First-principles data

monoclinic AuSn3As (C2/m)
functional: r²SCAN+rVV10
As 4s PDOS per atom integrated over occupied states: 1.7
DOS-weighted average of E − EF over occupied As 4s states: -11.00 eV
As 4p PDOS per atom integrated over occupied states: 3.5
DOS-weighted average of E − EF over occupied As 4p states: -3.24 eV

tetragonal V2Rh9Cu (P4/mmm)
functional: r²SCAN
V 3d PDOS per atom integrated over occupied states: 3.7
DOS-weighted average of E − EF over occupied V 3d states: -2.37 eV
Rh 4d PDOS per atom integrated over occupied states: 8.2
DOS-weighted average of E − EF over occupied Rh 4d states: -3.02 eV
Cu 3d PDOS per atom integrated over occupied states: 9.7
DOS-weighted average of E − EF over occupied Cu 3d states: -2.65 eV

monoclinic Ce2Tc3Cu (C2/m)
functional: r²SCAN
Ce 5d PDOS per atom integrated over occupied states: 2.6
DOS-weighted average of E − EF over occupied Ce 5d states: -2.36 eV
Ce 4f PDOS per atom integrated over occupied states: 1.1
DOS-weighted average of E − EF over occupied Ce 4f states: -0.90 eV
Tc 4d PDOS per atom integrated over occupied states: 6.1
DOS-weighted average of E − EF over occupied Tc 4d states: -2.34 eV

MgAgAuIn (F-43m)
functional: r²SCAN
In 5p PDOS per atom integrated over occupied states: 3.0
DOS-weighted average of E − EF over occupied In 5p states: -3.52 eV